When a C atom (in C4H10Al; bonded to 2 H, C and Al; one of 2 alike) of reacted AlEt3 (split into C4H10Al (on O) and C2H5 (on Si)) on surface of dried amorphous SiO₂, with exposed Si atoms under strain and 1.4 free OH per square nanometre (adsorbate coverage of 0.69 per nm²) is calculated with r2SCAN ΔSCF on r2SCAN+rVV10 geometries (remark: its lab check passed, but had no case like this; one small patch, and a learned potential made the glass; the surface is metastable, as it has a lower form; other products may be lower), the C 1s core-level binding energy (CLBE, from the surface's pre-adsorption vacuum level, aligned to one measured peak) is 289.16 eV.